Computed values

Crystal & Space group & Case & Theory & Remark & Result \\
\hline
hexagonal LiMg$_{2}$ & P6$_{3}$/mmc & -2% uniaxial deformation along [0001] & DFT-PBE & - & cell volume per atom 21 Å³ per atom \\
tetragonal RuPdZnPb & P4mm & ε$_{biax}$ = +0.8% in the (001) plane & DFT-PBEsol & - & density of states within about 0.2 eV of the Fermi energy 0.438 states/eV per atom; average electron speed at the Fermi level 4.732 10⁵ m/s; E(ε) − E(0) 1.392 meV per atom; average in-plane normal stress (+ tensile, − compressive) 1.676 GPa \\
monoclinic MnBiS$_{2}$Cl & C2/m & ε$_{biax}$ = +3% in the (001) plane & BLYP+U & - & effective mass of electrons 0.42 m_0 \\
CuRuMoNi & F-43m & - & PET-OMat-S (machine-learned potential) & without LO-TO splitting & highest phonon wavenumber at q = 0 (without LO–TO splitting) 213 cm-1 \\
SbAsP2 & P1 & +6.75% shear strain between [010] and [100] & MACE-MPA-0+D3(BJ) (machine-learned potential) & without LO-TO splitting & highest phonon wavenumber at q = 0 (without LO–TO splitting) 276 cm-1 \\
fluorite-type barium bromide & Fm-3m & - & PET-MAD-S 1.6 (machine-learned potential) & - & longitudinal sound speed in the polycrystalline material 3.013 km/s; speed of sound (shear waves, polycrystal) 1.538 km/s; θ$_{D}$ from the mean sound velocity 152.1 K \\
orthorhombic Ti$_{3}$Co$_{2}$NiSi$_{3}$ & Amm2 & ε$_{biax}$ = +0.75% in the (001) plane & DFT-PBE & - & cell volume per atom 13 Å³ per atom \\
trigonal Hg$_{2}$ZnS$_{2}$Se & P3m1 & - & Stillinger-Weber (force field) & - & VRH shear modulus G 25.69 GPa; Young's modulus (Voigt–Reuss–Hill average) 68.62 GPa; C11 105.5 GPa; C12 52.97 GPa; C13 48.99 GPa; C33 113.7 GPa \\